Calculated properties

HSE06 (VASP, on a learned potential's structure, mesh: 2, spin orbit: False) run on Bi making the Si(0)-Si(+3)-O diffusion jump at the (001)-oriented Si/SiO2 boundary subjected to -1.8% strain (structural model A, entry no. 1: 2.39 Å Si-Si bond, 118° Si-O-Si angle) finished: migration barrier = 1.14 eV